{"formula": "underdense amorphous InGaZnO₄ of density 4.75 g/cm³", "case": "In atom (bonded to 5 O; 2.64 Å from the defect) at interstitial H (charge +1; as a hydroxyl; nearest metals Zn at 2.3 Å, Zn at 2.4 Å, In at 2.6 Å, Zn at 2.7 Å and Ga at 2.9 Å)", "xc": "LAK on r2SCAN geometries", "remark": "such values missed their lab check, which had only other elements; a learned potential made the glass", "C_Q(¹¹⁵In) [MHz]": 265}
{"formula": "amorphous SiO₂ surface bearing 4.1 OH groups per nm²", "case": "reaction C4H10O3P* + H2O → BuPO3H2 + OH* at a full inhibitor layer of butylphosphonic acid (bound by BuPO3H2 + OH* → PC4H10O3* + H2O; 3.4 per nm²), A = 1.45 nm² per cell", "xc": "optB88-vdW//r2SCAN+rVV10", "remark": "r2SCAN+rVV10 missed its lab check on layers' densities and losses; one patch of a glass that a learned potential made; the saddle covers only part of the step; the slab has a lower form; the top comes before the co-reactant splits", "ΔE‡ (from the adsorbed state) [eV]": 1.35, "apparent activation energy relative to the separated reactants [eV]": 0.44}
{"formula": "reaction Ru(C2H5)Cp(CO)2* → Ru(CH3CH)Cp(CO)2* + H* on Ru(10-11)", "xc": "r2SCAN+rVV10//rev-vdW-DF2", "remark": "the same calculation in rev-vdW-DF2 missed its lab check", "intrinsic activation energy of the surface step, from the adsorbed reactant [eV]": 0.35, "transition-state level on the energy profile, with the gas-phase reactant as zero [eV]": -3.55}